[RPBE] Y₂Hf₂N₃ [#12], (311̄) face: E_ads(H) from RPBE = -0.86 eV, E_ads(N) from RPBE = -2.46 eV, RPBE adsorption energy difference E_ads(H) − E_ads(N) = 1.597 eV
[r2SCAN meta-GGA] LaAg₂Al₃ [#191]: magnetization M = 0.00 μB/atom
[r2SCAN meta-GGA] Cu4TiS4 [I-42m], (001) surface: γ_surf = 0.35 J/m2
[HSE06 hybrid DFT] SrErF₅ [#15] (remark: 4f levels left out): computed smallest direct band-gap energy Eg,dir = 9.62 eV